Crystal & Case & Functional & Remark & Result \\
\hline
wurtzite-structure AlN containing 4.17 at.% strontium and 4.17 at.% silicon relative to total cations & zero stress, one Al$_{44}$Sr$_{2}$Si$_{2}$N$_{48}$ special quasirandom structure (SQS) & DFT (PBEsol) & the same calculation in r2SCAN+rVV10 missed its lab check & electromechanical coupling kt² 7.0 % \\
otherwise hydrogen-covered (0001) face of 4H-SiC with bilayer steps & reaction SiCl4(g) → SiCl3* + Cl* (dissociative adsorption; SiCl3 goes to the C atom and Cl to the Si atom) at an atom of a step's edge and the lower terrace's nearest (bare C and bare Si), 2.62 nm² simulation cell & transition-state theory on r2SCAN+rVV10 & this method missed its lab check on barriers & log10 of the rate of crossing the barrier in s⁻¹ (from the gas at 1 Torr, per free site, 1100 °C) 1.7; log10 of the rate of crossing the barrier in s⁻¹ (from the gas at 1 Torr, per free site, 1350 °C) 1.7; log10 of the rate of crossing the barrier in s⁻¹ (from the gas at 1 Torr, per free site, 1600 °C) 1.8 \\
an isolated pair of neutral Na and Rh atoms & lowest electronic state found, spin-unrestricted & scalar-relativistic r2SCAN & - & expectation value of S² (1.1 Å apart) 0.00; expectation value of S² (1.2 Å apart) 0.00; expectation value of S² (1.3 Å apart) 0.00; expectation value of S² (1.4 Å apart) 0.00; expectation value of S² (1.5 Å apart) 0.00; expectation value of S² (1.6 Å apart) 0.44 \\
Li adatom on a free-standing 1T-HfS$_{2}$ monolayer containing a single top-layer S vacancy & - & rev-vdW-DF2 on r2SCAN+rVV10 geometries & the same calculation in r2SCAN+rVV10 missed its lab check & energy relative to the free atom (at the transition state for passing through) -0.50 eV; energy relative to an adatom on the pristine sheet (at the transition state for passing through) 2.33 eV \\
Si$_{0.5}$Ge$_{0.5}$(100)-(2×1):H (one H bonded to each dimer atom) & band of the umbrella of CH3 bonded to N (mixed with the antisymmetric deformation of CH3 bonded to N; 7 modes per cell) at the reacting site after the step Si-H* + Hf(NMe2)4 → Si-Hf(NMe2)3* + HNMe2, slab model with a cell area of 1.2 nm² & DFT (PBEsol) & not checked against measurements; one random arrangement of the alloy; the product may have lower forms; rough, from few k-points & infrared intensity (per cell, summed over both in-plane directions) 15 km/mol \\
hydroxylated (101) face of α-cristobalite SiO$_{2}$ with 4.9 OH nm⁻² present as single silanols & band of the bend of OH bonded to Si (mixed with the motion of the slab's own bonds; the higher in wavenumber of 2 such; 2 modes per cell) at the reacting site before the step O-H* + SiMe3Cl → O-SiMe2Cl* + CH4, slab model with a cell area of 1.6 nm² & DFT (PBEsol) & not checked against measurements; rough, from few k-points & infrared intensity (per cell, summed over both in-plane directions) 200 km/mol \\
loss of H$_{2}$O from Ru(CO)$_{3}$(OH$_{2}$) to give Ru(CO)$_{3}$ in the gas phase & - & r2SCAN-D4//ωB97X-D3(BJ) & not checked against measurements & bond dissociation energy at 0 K 1.02 eV \\
N(CH$_{3}$)$_{2}$ on Si-terminated t-MoSi$_{2}$(112) & periodic surface cell of 1.24 square nanometres & rev-vdW-DF2 & not checked against measurements; the surface itself rearranges; a forced packing, past saturation & mean formation energy per adsorbate (7.3 per nm², against CH4(g), NH3(g) and H2(g)) 1.90 eV \\
the gas-phase reaction Al(dmap)I2 → Al(CH3N(CH2)CH3)I2 + CH3CHO & dmap: 1-dimethylamino-2-propoxide & ωB97M-V//PBE0-D3(BJ) & this method missed its lab check on main-group barriers; the saddle lies below the separated products & activation enthalpy at 298 K (one step) 260.8 kJ/mol \\
gaseous TiCl2Br2⁻ & doublet, anion of: dibromodichlorotitanium & ωB97X-D3(BJ) & - & Ti-Cl distance (center to ligand) 2.268 Å; Ti-Br distance (center to ligand) 2.432 Å; Br-Ti-Br angle 110 degrees; smallest Br-Ti-Cl angle 106 degrees; largest Br-Ti-Cl angle 110 degrees; Cl-Ti-Cl angle 114 degrees \\
pair of neutral Se and Sr atoms in vacuum & lowest state found, E(AB) − E(A) − E(B) & scalar-relativistic Hartree-Fock & not checked against measurements & interaction energy (1.3 Å apart) 55.84 eV; interaction energy (1.4 Å apart) 38.90 eV; interaction energy (1.5 Å apart) 27.13 eV; interaction energy (1.6 Å apart) 18.98 eV; interaction energy (1.8 Å apart) 8.938 eV; interaction energy (2 Å apart) 3.210 eV \\
wurtzite GaN with Lu on 25% of the cation sites & stress-free, one quasi-random Ga36Lu12N48 cell, single domain & r2SCAN+rVV10 & - & clamped-ion piezoelectric constant e33 -0.81 C/m²; internal-strain part of the piezoelectric constant e33 2.34 C/m²; clamped-ion elastic constant C33 377 GPa \\
one platinum atom incorporated on the niobium sublattice of NbSi$_{2}$ at 1.2 Å below the silicon-terminated (10-12) face & - & BEEF-vdW on rescaled rev-vdW-DF2 geometries & the same calculation in rev-vdW-DF2 missed its lab check on pure metals & substitution energy (Pt taken from solid Pt, Nb returned to solid Nb) 0.20 eV; segregation energy (from the like site 4.1 Å deep, negative if this site is favored) -1.36 eV \\
amorphous HfO2 with 6.7 OH per nm² & trimethoxy(phenyl)silane adsorbed, 1.19 nm² cell, gas at 10 Pa & transition-state theory on optB88-vdW//r2SCAN+rVV10 & not checked against measurements; includes a surface proton's move; one patch of a glass that a learned potential made & log10 of the equilibrium fractional coverage by the intact molecule, ignoring reactions (250 °C) -2.5 \\
gas-phase dissociative electron attachment e⁻ + MoCl4(OEt) → MoCl4⁻ + OEt & - & r2SCAN-D4//ωB97X-D3(BJ) & not checked against measurements; a structure keeps a stray imaginary mode & thermochemical threshold energy at 0 K -0.19 eV \\
N on O's site in amorphous In-Zn oxide (In:Zn = 5:1) & at an O site originally bonded to In at 2.09 Å, In at 2.14 Å, In at 2.19 Å & HISS & a learned potential made the glass; not checked against measurements, and a related check on crystals missed; one site in one model & transition level below conduction band (+1/-1) 0.10 eV; transition level above valence band (+1/-1) 2.66 eV \\